Computed values

non-crystalline InGaZnO4, Ga atom (bonded to 4 O at 1.82 to 1.94 Å), quenched sample no. 4, free of defects; r²SCAN with semicore states (remark: such values missed their lab check; a learned potential made the glass); quadrupole coupling C_Q of ⁷¹Ga 26.8 MHz